DFT results

Formula	Symmetry	Case	Theory	Remark	Result
monoclinic ZrO2	-	complex of Si incorporated on the Zr sublattice and a missing Zr atom	HSE06	the host may rearrange around Si_Zr–v_Zr(0); Si_Zr–v_Zr(-4) may not be converged	(0/4−) transition level above the valence band 1.69 eV; (0/4−) transition level below the conduction band 3.52 eV
CuGaOS	#14	Mg incorporated on the Cu sublattice, in the growth environment that most promotes this defect	r2SCAN with HSE06 band edges	-	formation energy with the Fermi level at midgap 2.06 eV
(0 0 1) ZnInVF6 surface	#5	half a layer of In termination above 3 F	r2SCAN+U	-	isotropic surface stress f (tensile positive) 0.2 N/m
Ti5TaO12	#12	-	r2SCAN	-	μ_0M_s 0.061 T; spin polarisation at the Fermi level 91 %
Ni3O4	Fd-3m	(111) surface, ending in half a plane of Ni over Ni and 4 O	r2SCAN	-	isotropic surface stress f (tensile positive) 0.3 N/m
two-layer pseudowollastonite (CaSiO3)	-	interstitial Si	HSE06	further charges may be stable	(4+/2+) transition level above the valence band 3.07 eV; (4+/2+) transition level below the conduction band 3.47 eV; (2+/0) transition level above the valence band 4.72 eV; (2+/0) transition level below the conduction band 1.82 eV
(1 1 0) rock-salt GdTe surface	-	half a layer of GdTe termination above GdTe	r2SCAN+rVV10	-	outward displacement of the outermost Gd atoms relative to the slab centre -0.53 Å; outward displacement of the outermost Te atoms relative to the slab centre 0.03 Å
NiZrSnSe3	#63	-	r2SCAN+rVV10	-	exfoliation energy (E_exf) 25.4 meV/Å^2; exfoliation energy E_exf 80 meV per atom; N(EF) of the monolayer 0.12 per eV per atom; valence–conduction band overlap in the monolayer 0.04 eV; work function of the layer 4.36 eV
Bi12SnO20	#197	neutral missing Sn atom, Sn-rich	r2SCAN	-	formation energy E_f 6.38 eV
(10-11) Mg3N2 surface	#167	half a layer of Mg termination above N, Mg and Mg	r2SCAN	-	theoretical Eg,surf 0.74 eV
YSc3Se6	#11	interstitial H	DD-RSH-CAM	-	(+/0) donor level above the valence band 1.29 eV; (+/0) donor level below the conduction band 0.03 eV
(10-11) Sc4SbS3 surface	#194	Sb (out of ScSb) termination above Sc, Sc, S, S, ScS, ScSb, S, Sc (out of ScSb) and Sc and, on the other side, Sb (out of ScSb) termination above Sc, Sc, S, ScS, ScSb, S, Sc (out of ScSb) and Sc	r2SCAN	-	average surface energy 0.95 J/m²; tensile surface stress averaged over both faces and all in-plane directions 1.6 N/m